First-principles data

At the RPBE on rescaled PBEsol geometries level, a foreign Mo atom on the (111) crystal face of cubic copper (Cu) (#225) (unreconstructed (557) slab with close-packed, square-faceted ledges and 12.4 Å terraces, Mo as a ledge adatom, 1 per 7.6 Å of ledge) (remark: relaxed with another moment than this method's) shows a local magnetic moment on Mo of 3.2 μB.